With PBEsol, we obtain for Cs₂CoNiCl₆ (P3̄m1) a computed gap between filled and empty levels of 0.163 eV. Calculations on Cu₂InGaSe₄ (I4̄) with PBEsol yield a computed gap between filled and empty levels of 0.000 eV.